Simulation summary

crystal & symmetry & case & functional & remark & result \\
\hline
Nb$_{2}$O$_{2}$(SO$_{4}$)$_{3}$ & Pna2$_{1}$, No. 33 & Ti on the Nb site, crystallographic site 4a located at 0.12, 0.62, 0.05 & r²SCAN with HSE06 band edges & - & trap level E$_{t}$ − E$_{v}$ (2+/+) 1.41 eV; trap depth E$_{c}$ − E$_{t}$ (2+/+) 3.34 eV; trap level E$_{t}$ − E$_{v}$ (+/0) 1.42 eV; donor ionization energy (+/0) 3.32 eV; acceptor ionization energy (0/−) 1.55 eV; trap depth E$_{c}$ − E$_{t}$ (0/−) 3.19 eV \\
K$_{2}$GeSe$_{3}$ & P$\bar{1}$, No. 2 & Br on the Se site, 2i site at (0.37, 0.81, 0.92) & HSE06 & - & trap level E$_{t}$ − E$_{v}$ (+/0) 1.64 eV; donor ionization energy (+/0) 1.02 eV; acceptor ionization energy (0/−) 1.71 eV; trap depth E$_{c}$ − E$_{t}$ (0/−) 0.96 eV \\
Be$_{2}$Ge$_{2}$AsP$_{3}$ & C2, No. 5 & O on the As site & r²SCAN with HSE06 band edges & further charges may be stable & trap level E$_{t}$ − E$_{v}$ (+/0) 0.35 eV; donor ionization energy (+/0) 1.13 eV; acceptor ionization energy (0/−) 0.88 eV; trap depth E$_{c}$ − E$_{t}$ (0/−) 0.60 eV \\
CdSiAsP & Cc, No. 9 & O on the As site & r²SCAN with HSE06 band edges & - & trap level E$_{t}$ − E$_{v}$ (+/−) 1.18 eV; trap depth E$_{c}$ − E$_{t}$ (+/−) 0.64 eV \\